{"formula": "F_O in amorphous In-Ga-Zn-O (In:Ga:Zn = 10:1:1)", "case": "at an O site originally bonded to In at 2.15 Å, In at 2.15 Å, In at 2.21 Å, In at 2.21 Å", "xc": "DD-PBE0", "remark": "a learned potential made the glass; not checked against measurements; one site in one model", "(+/−) defect level below the bottom of the conduction band [eV]": -1.63}
{"formula": "oxygen interstitial defect in a-In-Zn-O, In/Zn = 1/5", "case": "at a site where it rests at charge 0 as a peroxide ion, with O bonded to Zn at 1.99 Å, Zn at 2.01 Å, Zn at 2.30 Å, and O bonded to Zn at 1.96 Å, Zn at 2.05 Å", "xc": "r²SCAN", "remark": "a learned potential made the glass; not checked against measurements, and a related check on crystals missed; a single hole may be bound too weakly; one site in one model; in a larger cell the conduction band may take its electrons", "(−/2−) defect level below the bottom of the conduction band [eV]": 0.35, "(−/2−) defect level above the top of the valence band [eV]": 0.51}
{"formula": "N on O's site in amorphous Ga-Zn oxide (Ga:Zn = 1:1)", "case": "at an O site originally bonded to Ga at 1.88 Å, Ga at 1.88 Å, Ga at 1.97 Å", "xc": "HISS", "remark": "a learned potential made the glass; not checked against measurements, and a related check on crystals missed; one site in one model", "(+/−) defect level below the bottom of the conduction band [eV]": 1.96, "(+/−) defect level above the top of the valence band [eV]": 2.14}
{"formula": "interstitial H in amorphous In-Ga-Zn-O with an In:Ga:Zn atomic ratio of 1:3:6", "case": "mean over sites", "xc": "DD-PBE0", "remark": "a learned potential made the glass; not checked against measurements", "thermodynamic transition level (+1/-1) below E_C (only the hydride considered at q = -1) [eV]": -0.15}
{"formula": "N_O in amorphous In-Ga-Zn-O (In:Ga:Zn = 3:2:1)", "case": "at an O site originally bonded to Ga at 1.85 Å, Ga at 1.88 Å, In at 2.20 Å", "xc": "r²SCAN", "remark": "a learned potential made the glass; not checked against measurements, and a related check on crystals missed; the RPA puts such levels lower in energy; one site in one model", "(+/−) defect level below the bottom of the conduction band [eV]": 0.45}
{"formula": "N_O in amorphous In-Ga-Zn-O (In:Ga:Zn = 2:2:1)", "case": "at an O site originally bonded to Zn at 1.91 Å, In at 2.14 Å, In at 2.18 Å, In at 2.25 Å", "xc": "HISS", "remark": "a learned potential made the glass; not checked against measurements, and a related check on crystals missed; a single hole may be bound too weakly; one site in one model", "(+/0) defect level below the bottom of the conduction band [eV]": 1.50, "(0/−) defect level below the bottom of the conduction band [eV]": 0.71, "(+/0) defect level above the top of the valence band [eV]": 2.03, "(0/−) defect level above the top of the valence band [eV]": 2.82}
{"formula": "F on O's site in amorphous In-Ga-Zn oxide (In:Ga:Zn = 3:1:1)", "case": "at an O site originally bonded to Zn at 1.96 Å, Zn at 2.06 Å, In at 2.08 Å, Zn at 2.14 Å", "xc": "DD-PBE0", "remark": "a learned potential made the glass; not checked against measurements; one site in one model; the ion has left its site, so it's more like an interstitial near a neutral vacancy", "(+/−) defect level below the bottom of the conduction band [eV]": -0.51}
{"formula": "amorphous In-Zn-O (In:Zn = 5:1) containing one interstitial O2 molecule", "case": "at a site beside a void where it rests at charge 0 as a triplet O2 molecule, with O bonded to no metal, and O bonded to no metal", "xc": "r²SCAN", "remark": "a learned potential made the glass; not checked against measurements, and a related check on crystals missed; one site in one model", "(0/−) defect level below the bottom of the conduction band [eV]": -0.07}
{"formula": "substitutional Cl at the O site in amorphous InGaZnO4 quenched at 3 K/ps", "case": "at an O site originally bonded to Zn at 2.02 Å, In at 2.07 Å, Zn at 2.10 Å, In at 2.12 Å", "xc": "HSE06 (relaxed in HSE06)", "remark": "a learned potential made the glass; not checked against measurements; one site in one model; the ion has left its site, so it's more like an interstitial near a neutral vacancy; includes a lasting rearrangement of the glass", "(+/−) defect level below the bottom of the conduction band [eV]": -0.70}
{"formula": "N_O in amorphous In-Ga-Zn-O (In:Ga:Zn = 1:4:1)", "case": "at an O site originally bonded to Zn at 1.96 Å, Zn at 1.98 Å, Ga at 2.02 Å, In at 2.17 Å", "xc": "DD-PBE0", "remark": "a learned potential made the glass; not checked against measurements, and a related check on crystals missed; one site in one model; includes a lasting rearrangement of the glass", "(+/−) defect level below the bottom of the conduction band [eV]": 1.48, "(+/−) defect level above the top of the valence band [eV]": 2.66}
{"formula": "F on O's site in amorphous In-Ga-Zn oxide (In:Ga:Zn = 1:2:1)", "case": "at an O site originally bonded to Ga at 1.83 Å, In at 2.06 Å, Zn at 2.19 Å", "xc": "HSE06 (relaxed in HSE06)", "remark": "a learned potential made the glass; not checked against measurements; one site in one model; may include the glass's own relaxation; includes a lasting rearrangement of the glass", "(+/−) defect level below the bottom of the conduction band [eV]": -0.64}
{"formula": "N on O's site in amorphous In-Ga-Zn oxide (In:Ga:Zn = 2:1:1)", "case": "at an O site originally bonded to Ga at 1.87 Å, In at 2.05 Å, In at 2.14 Å", "xc": "DD-PBE0", "remark": "a learned potential made the glass; not checked against measurements, and a related check on crystals missed; one site in one model", "(+/−) defect level below the bottom of the conduction band [eV]": 1.21, "(+/−) defect level above the top of the valence band [eV]": 1.77}
{"formula": "Cu adsorbed on free-standing single-layer h-BN", "xc": "dielectric-dependent range-separated hybrid r2SCAN", "remark": "the conduction band edge is a weakly bound state; such values missed their lab check", "(+/0) defect level below the bottom of the conduction band [eV]": 5.11, "(0/−) defect level below the bottom of the conduction band [eV]": 1.67}
{"formula": "N on O's site in amorphous In-Ga oxide (In:Ga = 3:1)", "case": "at an O site originally bonded to Ga at 1.91 Å, In at 2.20 Å, In at 2.21 Å, In at 2.33 Å", "xc": "HISS", "remark": "a learned potential made the glass; not checked against measurements, and a related check on crystals missed; one site in one model", "(+/−) defect level below the bottom of the conduction band [eV]": 0.94, "(+/−) defect level above the top of the valence band [eV]": 2.27}
{"formula": "F on O's site in amorphous In-Ga-Zn oxide (In:Ga:Zn = 5:1:6)", "case": "at an O site originally bonded to Ga at 1.82 Å, In at 2.15 Å, In at 2.16 Å", "xc": "HISS", "remark": "a learned potential made the glass; not checked against measurements; one site in one model; may include the glass's own relaxation", "(+/−) defect level below the bottom of the conduction band [eV]": -1.05}
{"formula": "substitutional F on the O site in amorphous In-Ga-O (In:Ga = 1:2)", "case": "at an O site originally bonded to Ga at 1.82 Å, In at 2.10 Å, In at 2.21 Å", "xc": "HSE06 (relaxed in HSE06)", "remark": "a learned potential made the glass; not checked against measurements; one site in one model; includes a lasting rearrangement of the glass", "(+/−) defect level below the bottom of the conduction band [eV]": -0.40}
{"formula": "self-trapped holes (a peroxide at charge +2) in amorphous In-Zn oxide (In:Zn = 1:2)", "case": "on atoms within a few Å of an O site at the top of the valence band, originally bonded to Zn at 1.99 Å, In at 2.12 Å, In at 2.41 Å, Zn at 2.49 Å", "xc": "DD-PBE0", "remark": "a learned potential made the glass; not checked against measurements, and a related check on crystals missed; one site in one model", "(2+/0) defect level below the bottom of the conduction band [eV]": 1.59, "(2+/0) defect level above the top of the valence band [eV]": 1.05}
{"formula": "hydrogen interstitial defect in a-Ga-Zn-O, Ga/Zn = 5/1", "case": "174-atom sample no. 3", "xc": "DD-PBE0", "remark": "a learned potential made the glass; not checked against measurements", "depth of the (+1/-1) level below the conduction band edge with each charge state at its most stable site and only the hydride counted at -1 [eV]": 0.33, "trap depth below E_C of the (+1/-1) level, with the energetically preferred site taken for each charge [eV]": 0.33}
{"formula": "interstitial O in amorphous In-Ga-Zn oxide (In:Ga:Zn = 4:2:3)", "case": "at a site where it rests at charge 0 as a peroxide ion, with O bonded to Ga at 1.92 Å, Zn at 2.08 Å, and O bonded to Zn at 1.94 Å, Zn at 1.99 Å", "xc": "r²SCAN", "remark": "a learned potential made the glass; not checked against measurements, and a related check on crystals missed; a single hole may be bound too weakly; one site in one model", "(0/−) defect level below the bottom of the conduction band [eV]": 0.41, "(−/2−) defect level below the bottom of the conduction band [eV]": 0.89, "(0/−) defect level above the top of the valence band [eV]": 0.76, "(−/2−) defect level above the top of the valence band [eV]": 0.28}
{"formula": "interstitial O in amorphous In-Zn oxide (In:Zn = 1:1)", "case": "at a site where it rests at charge 0 as a peroxide ion, with O bonded to Zn at 2.16 Å, In at 2.18 Å, In at 2.30 Å, and O bonded to Zn at 2.16 Å, In at 2.16 Å, In at 2.39 Å", "xc": "HSE06 (relaxed in HSE06)", "remark": "a learned potential made the glass; not checked against measurements, and a related check on crystals missed; the RPA puts such levels lower in energy; one site in one model", "(0/2−) defect level below the bottom of the conduction band [eV]": 0.72}
{"formula": "molecular O2 interstitial defect in a-Ga2O3", "case": "at a site beside a void where it rests at charge 0 as a triplet O2 molecule, with O bonded to no metal, and O bonded to no metal", "xc": "r²SCAN", "remark": "a learned potential made the glass; not checked against measurements, and a related check on crystals missed; one site in one model", "(0/2−) defect level below the bottom of the conduction band [eV]": 1.01, "(0/−) defect level below the bottom of the conduction band [eV]": 1.18, "(−/2−) defect level below the bottom of the conduction band [eV]": 0.84}
{"formula": "self-trapped holes (a peroxide at charge +2) in amorphous In-Ga-Zn oxide (In:Ga:Zn = 2:1:3)", "case": "on atoms within a few Å of an O site at the top of the valence band, originally bonded to Zn at 1.93 Å, Zn at 1.95 Å, Zn at 2.00 Å, In at 2.52 Å", "xc": "HISS", "remark": "a learned potential made the glass; not checked against measurements, and a related check on crystals missed; one site in one model", "(2+/0) defect level below the bottom of the conduction band [eV]": 1.81, "(2+/0) defect level above the top of the valence band [eV]": 1.26}
{"formula": "substitutional Cl on the O site in amorphous In-Ga-O (In:Ga = 1:1)", "case": "at an O site originally bonded to Ga at 1.84 Å, Ga at 1.86 Å, In at 2.08 Å", "xc": "r²SCAN", "remark": "a learned potential made the glass; not checked against measurements; one site in one model; in a larger cell the conduction band may take its electrons; the ion has left its site, so it's more like an interstitial near a neutral vacancy; includes a lasting rearrangement of the glass", "(+/−) defect level below the bottom of the conduction band [eV]": -1.23}
{"formula": "substitutional N at the O site in amorphous In2O3", "case": "at an O site originally bonded to In at 2.17 Å, In at 2.18 Å, In at 2.29 Å, In at 2.37 Å", "xc": "HSE06 (relaxed in HSE06)", "remark": "a learned potential made the glass; not checked against measurements, and a related check on crystals missed; one site in one model", "(+/0) defect level below the bottom of the conduction band [eV]": -0.22, "(0/−) defect level below the bottom of the conduction band [eV]": -0.03, "(+/−) defect level above the top of the valence band [eV]": 2.18, "(+/0) defect level above the top of the valence band [eV]": 2.28, "(0/−) defect level above the top of the valence band [eV]": 2.09}
{"formula": "N_O in amorphous In-Ga-Zn-O (In:Ga:Zn = 2:3:1)", "case": "at an O site originally bonded to Ga at 1.91 Å, Zn at 1.95 Å, Zn at 1.98 Å, In at 2.20 Å", "xc": "HSE06 (relaxed in HSE06)", "remark": "a learned potential made the glass; not checked against measurements, and a related check on crystals missed; one site in one model", "(0/−) defect level below the bottom of the conduction band [eV]": 1.48, "(0/−) defect level above the top of the valence band [eV]": 1.36}
{"formula": "interstitial H in amorphous In-Zn oxide (In:Zn = 1:3)", "case": "153-atom sample no. 7", "xc": "r²SCAN", "remark": "a learned potential made the glass; not checked against measurements; the RPA puts such levels lower in energy; the trap may ionise in a larger cell", "trap depth below E_C of the (+1/-1) level, with the energetically preferred site taken for each charge [eV]": -1.19}
{"formula": "intact O2 molecule in the interstitial space of amorphous In–Ga–Zn oxide (In/Ga/Zn = 1/1/2)", "case": "at a site beside a void where it rests at charge 0 as a triplet O2 molecule, with O bonded to no metal, and O bonded to no metal", "xc": "HSE06 (relaxed in HSE06)", "remark": "a learned potential made the glass; not checked against measurements, and a related check on crystals missed; one site in one model", "(0/2−) defect level below the bottom of the conduction band [eV]": 0.39, "(0/−) defect level below the bottom of the conduction band [eV]": 0.39, "(−/2−) defect level below the bottom of the conduction band [eV]": 0.38}
{"formula": "N on O's site in amorphous Ga-Zn oxide (Ga:Zn = 1:5)", "case": "at an O site originally bonded to Zn at 1.82 Å, Zn at 2.05 Å, Zn at 2.12 Å, Zn at 2.18 Å", "xc": "DD-PBE0", "remark": "a learned potential made the glass; not checked against measurements, and a related check on crystals missed; a single hole may be bound too weakly; one site in one model", "(+/0) defect level below the bottom of the conduction band [eV]": 2.09, "(0/−) defect level below the bottom of the conduction band [eV]": 1.42, "(+/0) defect level above the top of the valence band [eV]": 1.47, "(0/−) defect level above the top of the valence band [eV]": 2.14}
{"formula": "oxygen vacancy in amorphous In–Ga–Zn–O (In:Ga:Zn = 1:1:4)", "case": "156-atom sample no. 6", "xc": "HISS", "remark": "a learned potential made the glass; not checked against measurements", "trap depth below E_C of the (+2/0) level, with the energetically preferred site taken for each charge [eV]": -0.11}
{"formula": "an interstitial O2 molecule in amorphous In-Ga oxide (In:Ga = 1:5)", "case": "at a site beside a void where it rests at charge 0 as a triplet O2 molecule, with O bonded to no metal, and O bonded to Ga at 2.34 Å", "xc": "DD-PBE0", "remark": "a learned potential made the glass; not checked against measurements, and a related check on crystals missed; one site in one model", "(0/2−) defect level below the bottom of the conduction band [eV]": 1.57, "(0/−) defect level below the bottom of the conduction band [eV]": 1.96, "(−/2−) defect level below the bottom of the conduction band [eV]": 1.18}
{"formula": "oxygen interstitial defect in a-Ga-Zn-O, Ga/Zn = 1/2", "case": "at a site where it rests at charge 0 as a peroxide ion, with O bonded to Zn at 1.92 Å, Zn at 2.08 Å, and O bonded to Ga at 1.88 Å, Zn at 2.03 Å", "xc": "r²SCAN", "remark": "a learned potential made the glass; not checked against measurements, and a related check on crystals missed; a single hole may be bound too weakly; one site in one model", "(0/−) defect level below the bottom of the conduction band [eV]": 1.24, "(0/−) defect level above the top of the valence band [eV]": 0.09}